First-principles data

formula & theory & remark & migration activation energy E$_{m}$ of interstitial(cy) Re parallel to [1$\bar{1}$0] [eV] & migration activation energy E$_{m}$ of interstitial(cy) Re parallel to [22$\bar{1}$] [eV] \\
\hline
grain-boundary diffusion of Re in the Σ9 (114)[1$\bar{1}$0] symmetric tilt boundary of bcc Mo & RPBE & the same calculation in r2SCAN missed its lab check & 1.01 & 1.18 \\